Formula, Symmetry, Case, Theory, Remark, Result
cubic Ta₄Ba₃O₁₂, Im3̄m, "S_O, 8.33% S", PBEsol, -, density of states within about 0.4 eV of the Fermi level 0.192 states/eV per atom
trigonal SnW₃S₇Se, P3m1, "V_W× (site 2 of 3), 36-atom cell", r2SCAN+rVV10, -, density of states within about 0.4 eV of the Fermi level 0.088 states/eV per atom
NbMo3, Fm-3m, "Mn substituting for Mo (next to 8 Mo), 8.33% Mn", PBEsol, doubtful, density of states within about 0.4 eV of the Fermi level 0.542 states/eV per atom
tetragonal Pd₂Ti, I4/mmm, -, r2SCAN+D3(BJ)-ATM, -, density of states within about 0.4 eV of the Fermi level 0.589 states/eV per atom
cubic RhZrMg₂, F4̄3m, "Cd_Mg (next to 4 Mg and 4 Zr), 1 in 16", r2SCAN, -, density of states within about 0.4 eV of the Fermi level 0.791 states/eV per atom
orthorhombic Ga₂MnSbO₈, Cmmm, "V_O× (next to 2 Ga and 1 Sb), 24-atom cell", r2SCAN, -, density of states within about 0.4 eV of the Fermi level 0.001 states/eV per atom; net spin moment of the cell 6 μB; largest spin moment on one atom 2.627 μB
rhombohedral IrLa₂Ca, R3m, -, LAK, -, density of states within about 0.4 eV of the Fermi level 0.927 states/eV per atom
CaCoNiGe2, I-4m2, -, HSE06, -, density of states within about 0.4 eV of the Fermi level 0.376 states/eV per atom; spin polarisation near the Fermi level -1.72 %; largest spin moment on one atom 1.835 μB